First-principles data

PBE+D3 gives a freestanding sheet of BiSbTe3 (in-plane ε_xx = ε_yy = -3%) a mean electron effective mass of 0.11 m_e.
r2SCAN+rVV10 gives Mg2GeSiO6 in R3 a mean electron effective mass of 0.43 m_e.
vdW-DF gives NbYO4 in P-4m2 (P = 10 GPa) (remark: doubtful) a mean electron effective mass of 0.63 m_e.
PBEsol predicts that Al5Sb4Bi in I-4m2 has a mean electron effective mass of 0.05 m_e.
PBE predicts that In3GaP4 in P-43m (+1.2% biaxial strain in the (111) plane) has a mean electron effective mass of 0.04 m_e.
PBE+D3(BJ) predicts that CdI2-type MgI2 in P-3m1 (under biaxial strain of -1.2% in the (0001) plane) has a mean electron effective mass of 0.46 m_e.
PBEsol predicts that ZnCd2F6 in P-3m1 has a mean electron effective mass of 0.37 m_e.
r2SCAN gives ordered Sn0.5Ge0.5Se0.5Te0.5 in R3m (under +3.38% shear between [0001] and [1-100]) a mean electron effective mass of 0.16 m_e.
PBEsol gives ZnMg6O7 in R-3m (under biaxial strain of -1.5% in the (10-10) plane) a mean electron effective mass of 0.44 m_e.
LDA gives InCu2ScO4 in C2/m (under biaxial strain of -4.5% in the (010) plane) a mean electron effective mass of 0.52 m_e.
BLYP predicts that WMoMgBaO8 in I-4 has a mean electron effective mass of 1.61 m_e.
PBE predicts that Cd3Sn3SSe5 in P3m1 has a mean electron effective mass of 0.74 m_e.
r2SCAN+rVV10 gives HfSn2SiO8 in P2 (cell parameters taken from Sn2GeSiO8) a mean electron effective mass of 0.38 m_e.
LDA gives AlCuCl4 in P2/m a mean electron effective mass of 0.43 m_e.
PBEsol+D3 gives ordered SnS0.5Se1.5 in C2/m (+2% biaxial strain parallel to (100), zero out-of-plane strain) (remark: doubtful) a mean electron effective mass of 0.09 m_e.
PBEsol predicts that ilmenite-type NbNaO3 in R-3 (remark: doubtful) has a mean electron effective mass of 2.13 m_e.